Simulation summary

r²SCAN shifted to the HSE06 gap predicts that verneite (Na2Ca3Al2F14) has a long-wavelength limit of the optical refractive index n_∞ of 1.39, an ε_inf of 1.94, a RI at 589 nm of 1.40, an Abbe number of 120, a photon energy at which the direct absorption coefficient reaches 1 μm⁻¹ of 9.68 eV and a computed energy difference ΔE (absorption onset minus band gap) of 0.08 eV.
r²SCAN+rVV10 shifted to the HSE06 gap predicts that KScGeCl6 (P-31c) has a long-wavelength limit of the optical refractive index n_∞ of 1.85, an ε_inf of 3.42, a RI at 589 nm of 1.90, a static electronic birefringence of 0.077, a birefringence value (Δn) at λ = 589 nm of 0.097 and an Abbe number of 21.
r²SCAN+rVV10 shifted to the HSE06 gap gives Tl3Bi2SbTe6 (C2/m) a long-wavelength limit of the optical refractive index n_∞ of 5.02, an ε_inf of 25.2, a RI at 589 nm of 7.21, a static electronic birefringence of 0.032, a birefringence value (Δn) at λ = 589 nm of 0.192 and a photon energy at which the direct absorption coefficient reaches 1 μm⁻¹ of 0.96 eV.
r²SCAN+rVV10 shifted to the HSE06 gap predicts that Sr2SnSe4 (strontium tin selenide) (P21/m) has a long-wavelength limit of the optical refractive index n_∞ of 2.40, an ε_inf of 5.76, a RI at 589 nm of 2.61, a static electronic birefringence of 0.034, a birefringence value (Δn) at λ = 589 nm of 0.120 and a photon energy at which the direct absorption coefficient reaches 1 μm⁻¹ of 2.25 eV.
r²SCAN+rVV10 shifted to the HSE06 gap gives C6H7IN2S (P-1) a long-wavelength limit of the optical refractive index n_∞ of 1.99, an ε_inf of 3.97, a RI at 589 nm of 2.16, a static electronic birefringence of 0.375, a birefringence value (Δn) at λ = 589 nm of 0.494 and a photon energy at which the direct absorption coefficient reaches 1 μm⁻¹ of 2.31 eV.
r²SCAN+rVV10 shifted to the HSE06 gap predicts that Li2LaCeSe4 (lithium lanthanum cerium selenide) (P2/m) has a long-wavelength limit of the optical refractive index n_∞ of 2.31, an ε_inf of 5.32, a RI at 589 nm of 2.41, a static electronic birefringence of 0.084, a birefringence value (Δn) at λ = 589 nm of 0.100 and a photon energy at which the direct absorption coefficient reaches 1 μm⁻¹ of 2.59 eV.
r²SCAN+rVV10 shifted to the HSE06 gap predicts that NaLiIn2Te4 (sodium lithium indium telluride) (I-4) has a long-wavelength limit of the optical refractive index n_∞ of 2.49, an ε_inf of 6.19, a RI at 589 nm of 2.82, a static electronic birefringence of 0.001, a birefringence value (Δn) at λ = 589 nm of 0.061 and a photon energy at which the direct absorption coefficient reaches 1 μm⁻¹ of 2.33 eV.
r²SCAN+rVV10 shifted to the HSE06 gap gives C12H26N6O8 (P-1) a long-wavelength limit of the optical refractive index n_∞ of 1.62, an ε_inf of 2.61, a RI at 589 nm of 1.63, a static electronic birefringence of 0.236, a birefringence value (Δn) at λ = 589 nm of 0.247 and an Abbe number of 58.
r²SCAN+rVV10 shifted to the HSE06 gap gives C26H22Cu3N8O10 (P-1) a long-wavelength limit of the optical refractive index n_∞ of 1.88, an ε_inf of 3.55, a RI at 589 nm of 2.02, a static electronic birefringence of 0.292, a birefringence value (Δn) at λ = 589 nm of 0.390 and a photon energy at which the direct absorption coefficient reaches 1 μm⁻¹ of 2.80 eV.
r²SCAN+rVV10 shifted to the HSE06 gap gives NaLiGe2Br6 (C2/c) a long-wavelength limit of the optical refractive index n_∞ of 2.05, an ε_inf of 4.20, a RI at 589 nm of 2.14, a static electronic birefringence of 0.056, a birefringence value (Δn) at λ = 589 nm of 0.068 and an Abbe number of 16.
r²SCAN shifted to the HSE06 gap gives NaMnSb (sodium manganese antimonide) (P4/nmm) a long-wavelength limit of the optical refractive index n_∞ of 3.01, an ε_inf of 9.08, a RI at 589 nm of 3.74, a static electronic birefringence of 0.221, a birefringence value (Δn) at λ = 589 nm of 0.197 and a photon energy at which the direct absorption coefficient reaches 1 μm⁻¹ of 1.72 eV.
r²SCAN shifted to the HSE06 gap predicts that FrGa(SeO4)2 (C2/m) has a long-wavelength limit of the optical refractive index n_∞ of 1.69, an ε_inf of 2.85, a RI at 589 nm of 1.71, a static electronic birefringence of 0.026, a birefringence value (Δn) at λ = 589 nm of 0.026 and an Abbe number of 51.